{"compound": "HfVGe", "space_group": "P4/nmm", "system": "(100) surface, 3.7 Å film", "method": "HSE06", "electronic density of states near the Fermi level (within about 0.2 eV) [states/eV per atom]": 0.564}